β-Si3N4(0001) with 6.0 NH2 and 6.0 NH per nm², reaction N-Si(SiCl3)Cl2* + NH2 → N-Si(SiCl3)Cl(NH2)* + Cl (ligand's substitution by a radical; following N-H* + Si2Cl6 → N-Si(SiCl3)Cl2* + HCl; the grafted Si is bonded to one NH of the surface; SiCl3 = trichlorosilyl), 1.50 nm² cell by transition-state theory on r2SCAN+rVV10 (remark: not checked against measurements; a barrierless path may exist) → log10 of the rate of crossing the barrier in s⁻¹ (from the gas at 1 Torr, per free site, 300 °C) -0.3, log10 of the rate of crossing the barrier in s⁻¹ (from the gas at 1 Torr, per free site, 400 °C) 0.1, log10 of the rate constant of crossing the barrier in s⁻¹ (from the start of the path, 100 °C) 5.6, log10 of the rate constant of crossing the barrier in s⁻¹ (from the start of the path, 200 °C) 6.9, log10 of the rate constant of crossing the barrier in s⁻¹ (from the start of the path, 300 °C) 7.6
SiO$_2$(101) surface in the α-cristobalite phase with a silanol number of 4.9 OH/nm² (single silanols), etch step (*O)SiF2(CH3) + H2O(g) → *OH + SiF2(CH3)(OH)(g) (H2O breaking the last Si-O back bond), 1.63 nm² surface cell by transition-state theory on HSE06-D3(BJ)//r2SCAN+rVV10 (remark: r2SCAN+rVV10 missed its lab check on barriers) → log10 of the rate of crossing the barrier in s⁻¹ (from the gas at 1 Torr, per free site, 25 °C) -14.4, log10 of the rate of crossing the barrier in s⁻¹ (from the gas at 1 Torr, per free site, 250 °C) -7.6, log10 of the rate of crossing the barrier in s⁻¹ (from the gas at 1 Torr, per free site, 600 °C) -3.9, log10 of the rate constant of crossing the barrier in s⁻¹ (from the adsorbed state, 25 °C) -14.0, log10 of the rate constant of crossing the barrier in s⁻¹ (from the adsorbed state, 250 °C) -3.0, log10 of the rate constant of crossing the barrier in s⁻¹ (from the adsorbed state, 600 °C) 2.8
hydroxylated m-HfO$_2$(-111) with 2.3 terminal and 2.3 bridging OH per nm², reaction O-H* + Si2H6 → O-SiH3* + SiH4 (first ligand exchange), 1.31 nm² supercell by transition-state theory on r2SCAN+rVV10 (remark: this method missed its lab check on barriers) → log10 of the rate of crossing the barrier in s⁻¹ (from the gas at 1 Torr, per free site, 100 °C) -0.4, log10 of the rate of crossing the barrier in s⁻¹ (from the gas at 1 Torr, per free site, 200 °C) -0.2, log10 of the rate of crossing the barrier in s⁻¹ (from the gas at 1 Torr, per free site, 300 °C) 0.0, log10 of the rate of crossing the barrier in s⁻¹ (from the gas at 1 Torr, per free site, 400 °C) 0.1, log10 of the rate constant of crossing the barrier in s⁻¹ (from the adsorbed state, 100 °C) 1.8, log10 of the rate constant of crossing the barrier in s⁻¹ (from the adsorbed state, 200 °C) 3.9
Si$_{0.5}$Ge$_{0.5}$(100) (2×1) reconstruction with one Cl on each atom of the dimers, etch step (*Si)SiCl3 + Cl(g) → *Si• + SiCl4(g) (Cl• breaking the last Si-Si back bond; once the site has reacted with 2 Cl2), Si site with initial bonds d(Si–Cl) = 2.05, 2.06 and 2.06 Å, d(Si–Si) = 2.46 Å, A$_{cell}$ = 1.22 nm² by transition-state theory on RPBE//r2SCAN+rVV10 (remark: r2SCAN+rVV10 missed its lab check on barriers; includes the strain of a crowded layer; one random arrangement of the alloy; semilocal DFT tends to lower or remove radicals' barriers; without the halogen atom's spin-orbit coupling) → log10 of the rate of crossing the barrier in s⁻¹ (from the gas at 1 Torr, per free site, 25 °C) -1.2, log10 of the rate of crossing the barrier in s⁻¹ (from the gas at 1 Torr, per free site, 250 °C) 1.1, log10 of the rate of crossing the barrier in s⁻¹ (from the gas at 1 Torr, per free site, 600 °C) 2.4